Calculated properties

interstitial H in the SiO2/Si(110) interface region, 5.2 Å from interface 2 in a-SiO2, bonded to 1 O for q = +1 and to 1 Si for q = -1; TASK (remark: one site in one model; a metastable level in HSE06; a lower state of another sort isn't counted; its depth differs with its charge; the same calculation in HSE06 missed its lab check); 0/-1 trap level above the silicon valence band edge: 0.35 eV